Simulation summary

KCs$_3$Br$_4$ [No. 229]
functional: PBE
remark: doubtful: the cell and its end members may not have kept one structure
excess enthalpy over a mechanical mixture of Pm$\bar{3}$m KBr and Pm$\bar{3}$m CsBr: 16.73 meV atom⁻¹